DFT results

Al3InP3Sb (Pmm2), on the lattice of InAl3P3As by r²SCAN → ⟨d_NN⟩ 2.394 Å, mean distance d_avg of the 4 nearest atoms from the Sb site 2.560 Å
CsS3 (P-1) by PBEsol → harmonic average of the effective mass of holes over crystal directions 1.985 m₀
VLiNO (Pmmn) by r²SCAN → cell volume per atom 8 Å^3/atom
BiAgCa (P6_3mc), at 2 GPa by r²SCAN (remark: doubtful: the gap is so narrow that the bands may be crossed or inverted) → calculated direct band gap 0.142 eV
Al2MnTa (P4/mmm), on the lattice of VMnAl2 by HSE06 (remark: doubtful) → G_H 94.32 GPa, Hill Young's modulus E_H 238.2 GPa, c11 408.4 GPa, c12 35.32 GPa, c13 98.61 GPa, c33 244.4 GPa
CoMnTi6 (I4/mmm), at 6 GPa by r²SCAN → volume change -3.924 %
C20H10N4O2 (P-1) by PBEsol+D3 → calculated direct band gap 1.165 eV
Sn3As2Se3Te3 (C2/m) by MACE-MPA-0 (machine-learned potential) (remark: without LO-TO splitting) → maximum zone-center phonon frequency (no LO-TO splitting) 150 cm^-1
Al5As4Bi (I-4) by GFN1-xTB (tight binding) → c44 28.60 GPa, polycrystalline Poisson's ratio ν (Hill average) 0.325, polycrystalline longitudinal elastic wave velocity v_l 4.327 km s⁻¹, shear sound speed (polycrystalline) 2.204 km s⁻¹, Debye temperature from elastic constants 253.5 K
CuAu5Ag (Imm2) by HISS → D(E) averaged from about 0.2 eV below to about 0.2 eV above E_F 0.206 states/eV per atom
CoOF (P41212), spins parallel by r²SCAN → net magnetization 0.7 μB per atom
Ba3SeO6 (R-3) by SCAN+rVV10 → cell volume per atom 16 Å^3/atom